Computed values

HSE06 (relaxed in HSE06) run on molecular N2 at an interstitial site in a-Ga-Zn-O (Ga:Zn atomic ratio 1:5), electron chemical potential at the CBM, N2 gas reservoir (remark: a learned potential made the glass; not checked against measurements; without dispersion) finished: site-to-site standard deviation of the formation energy E_f in the 0 charge state (sites beside voids) = 0.42 eV
optB88-vdW//r2SCAN+rVV10 run on amorphous WO3 with 4.1 OH per nm² (a model of tungsten's native oxide), inhibitor layer of butanethiol (bound by BuSH + OH* → C4H9S* + H2O), 1.46 nm² cell (remark: r2SCAN+rVV10 missed its lab check on layers' densities and losses; one patch of a glass that a learned potential made; this layer may not form) finished: ΔE_rxn per added molecule, 0 → 0.7 nm⁻² = -0.24 eV, ΔE_rxn per added molecule, 0.7 → 1.4 nm⁻² = -0.19 eV, ΔE_rxn per added molecule, 1.4 → 2 nm⁻² = -0.06 eV, ΔE_rxn per added molecule, 2 → 2.7 nm⁻² = 0.18 eV, ΔE_rxn per added molecule, 2.7 → 3.4 nm⁻² = 0.14 eV
ωB97X-D3(BJ) run on gaseous ZrF4(PMe3)⁻, doublet, anion of: tetrafluoro(trimethylphosphine)zirconium (remark: the ion is at best metastable) finished: smallest zirconium–fluorine internuclear separation (central atom to ligand) = 1.997 angstrom, longest Zr(center)–F(ligand) distance = 2.048 angstrom, R_Zr–P = 2.736 angstrom, smallest ∠(F–Zr–F) = 94 deg, largest fluorine–zirconium–fluorine bond angle = 161 deg, min ∠F-Zr-P = 73 deg
r2SCAN+rVV10//rev-vdW-DF2 run on CH3CH2OH adsorbed on Cu(111) (remark: the same calculation in rev-vdW-DF2 missed its lab check) finished: adsorption energy ΔE_ads (exothermic negative) = -0.66 eV, formation energy w.r.t. CH4(g) + H2O(g) + H2(g) = 1.18 eV